DFT results

r2SCAN+rVV10 gives a full inhibitor layer of trichloro(propyl)silane (bound by Si(nPr)Cl3 + H* → SiC3H7Cl2* + HCl) on SiOCH model surface of methylated a-SiO2 (2.8 Si-CH3/nm², 1.4 OH/nm²) (1.45 nm² periodic slab, molecular surface concentration 0.7 nm⁻²) (remark: another form might fill its gaps; one patch of a glass that a learned potential made; the slab may have a lower form; this layer may not form) an E_HOMO − E_vac of the slab of -7.74 eV and an energy of the slab's lowest empty electronic level with the vacuum level at zero of -1.68 eV.

r2SCAN+rVV10 gives the etch step (*Si)(*SiH)SiF2 + H2O2(g) → (*Si)SiF2(OH) + *SiH(OH) (H2O2 breaking the Si-Si chain bond; once the site has reacted with 1 HF) on H-terminated Si(110) (one H per surface Si atom) (1.25 nm² slab model) (remark: its k-points omit Γ, so the gap may be too wide) a vacuum-referenced highest occupied eigenvalue of the slab prior to the step of -5.50 eV, a lowest unoccupied level of the slab relative to the vacuum level before reaction of -3.45 eV, a highest occupied energy level of the slab relative to vacuum after the reaction step and removal of any gaseous product of -5.30 eV and a vacuum-referenced energy of the slab's lowest unoccupied state after reaction and desorption of any volatile product of -3.26 eV.